Simulation summary

We ran r2SCAN on an O atom (bonded to 1 In, 2 Ga and 1 Zn; 2.78 Å from the defect) at an O vacancy holding one H (charge +1; as H on metal; the missing O was bonded to 2 In and 1 Ga; nearest metals Ga at 1.9 Å, In at 2.1 Å, In at 2.5 Å, Ga at 3.5 Å and In at 3.5 Å) in a-InGaZnO$_4$ cooled at a rate of 270 × 10¹² K/s (remark: not checked against measurements; a learned potential made the glass; without the cell's charged background, about 0.2 eV higher per unit of positive charge; with the core hole its sign may differ) and found that its initial-state oxygen 1s core-electron binding energy minus its mean value in the film without defects is 0.34 eV and its initial-state ΔBE(O 1s) vs. the same atom without the defect is 0.20 eV.
When an O atom (bonded to 4 Zn; 3.83 Å from the defect) at an O vacancy (charge 0; the missing O was bonded to 1 In and 3 Zn; nearest metals In at 1.7 Å, Zn at 1.8 Å, Zn at 1.9 Å, Zn at 2.3 Å and Zn at 3.4 Å) in amorphous In-Zn oxide (In:Zn = 1:3) is calculated with r2SCAN (remark: not checked against measurements; a learned potential made the glass; with the core hole its sign may differ), the initial-state oxygen 1s core-electron binding energy minus its mean value in the film without defects is -0.04 eV and the initial-state ΔBE(O 1s) vs. the same atom without the defect is -0.03 eV.
We ran r2SCAN on an O atom (bonded to 1 In and 2 Ga; 2.38 Å from the defect) at an O vacancy holding two H (charge 0; as two H on metals; the missing O was bonded to 2 In and 1 Ga; nearest metals In at 1.8 Å, Ga at 1.8 Å, In at 2.3 Å, Ga at 3.1 Å and Ga at 3.2 Å) in amorphous In-Ga-Zn oxide (In:Ga:Zn = 1:3:2) (remark: not checked against measurements; a learned potential made the glass; with the core hole its sign may differ) and found that its initial-state oxygen 1s core-electron binding energy minus its mean value in the film without defects is 0.37 eV and its initial-state ΔBE(O 1s) vs. the same atom without the defect is 0.31 eV.
We ran r2SCAN on an O atom (bonded to 2 In and 2 Zn; to 2 In and 1 Zn without the defect; 3.90 Å from the defect) at interstitial H (charge -1; as a hydroxyl; nearest metals Ga at 2.4 Å, Zn at 2.5 Å, In at 2.6 Å, Zn at 2.7 Å and Ga at 3.1 Å) in amorphous InGaZnO_x (In/Ga/Zn molar ratio 2/1/1) (remark: not checked against measurements; a learned potential made the glass; metals trap two of the electrons, and in HSE06 such forms are almost never as stable as charge +1; includes a lasting rearrangement of the glass; without the cell's charged background, about 0.2 eV higher per unit of positive charge; with the core hole its sign may differ) and found that its initial-state oxygen 1s core-electron binding energy minus its mean value in the film without defects is -0.34 eV and its initial-state ΔBE(O 1s) vs. the same atom without the defect is -0.16 eV.
When an O atom (bonded to 1 In and 2 Ga; 3.85 Å from the defect) at interstitial H (charge +1; as a hydroxyl; nearest metals Ga at 2.3 Å, Zn at 2.4 Å, Ga at 2.5 Å, Zn at 2.7 Å and Ga at 2.9 Å) in amorphous InGaZnO_x (In/Ga/Zn molar ratio 1/2/1) is calculated with r2SCAN (remark: not checked against measurements; a learned potential made the glass; without the cell's charged background, about 0.2 eV higher per unit of positive charge; with the core hole its sign may differ), the initial-state oxygen 1s core-electron binding energy minus its mean value in the film without defects is 0.38 eV and the initial-state ΔBE(O 1s) vs. the same atom without the defect is 0.36 eV.
We ran r2SCAN on an O atom (bonded to 2 In, 1 Ga and 1 Zn; 2.83 Å from the defect) at an O vacancy holding two H (charge +2; as one H on metal and a hydroxyl; the missing O was bonded to 2 In and 1 Zn; nearest metals In at 1.9 Å, Zn at 2.3 Å, In at 2.6 Å, Ga at 2.9 Å and Ga at 3.3 Å) in amorphous InGaZnO_x (In/Ga/Zn molar ratio 3/2/1) (remark: not checked against measurements; a learned potential made the glass; without the cell's charged background, about 0.2 eV higher per unit of positive charge; with the core hole its sign may differ) and found that its initial-state oxygen 1s core-electron binding energy minus its mean value in the film without defects is 0.91 eV and its initial-state ΔBE(O 1s) vs. the same atom without the defect is -0.06 eV.
We ran r2SCAN on an O atom (bonded to 3 In and 1 Ga; 3.37 Å from the defect) at an O vacancy (charge +2; the missing O was bonded to 2 In and 2 Zn; nearest metals Zn at 2.2 Å, In at 2.4 Å, In at 2.5 Å, Zn at 2.7 Å and Ga at 3.4 Å) in amorphous In-Ga-Zn oxide (In:Ga:Zn = 3:1:1) (remark: not checked against measurements; a learned potential made the glass; without the cell's charged background, about 0.2 eV higher per unit of positive charge; with the core hole its sign may differ) and found that its initial-state oxygen 1s core-electron binding energy minus its mean value in the film without defects is 0.67 eV and its initial-state ΔBE(O 1s) vs. the same atom without the defect is 0.25 eV.
When an O atom (bonded to 3 Ga; 3.95 Å from the defect) (the higher in shift of 2 such) at an O vacancy holding one H (charge +1; as H on metal; the missing O was bonded to 4 Ga; nearest metals Ga at 1.8 Å, Ga at 2.1 Å, Ga at 2.2 Å, Ga at 2.3 Å and Ga at 3.4 Å) in Ga$_2$O$_3$ in the amorphous phase is calculated with r2SCAN (remark: not checked against measurements; a learned potential made the glass; without the cell's charged background, about 0.2 eV higher per unit of positive charge; with the core hole its sign may differ), the initial-state oxygen 1s core-electron binding energy minus its mean value in the film without defects is 0.60 eV and the initial-state ΔBE(O 1s) vs. the same atom without the defect is 0.33 eV.